Computed values

HISS gives Ga on Si's site near the interface of amorphous SiO2 on amorphous InGaZnO4 (1.9 Å into the amorphous SiO2 from interface 1, at a site bonded to 4 O) (remark: one site in one model; the same calculation in HSE06 missed its lab check) a transition level above valence band of amorphous InGaZnO4 (0/-1) of 2.16 eV.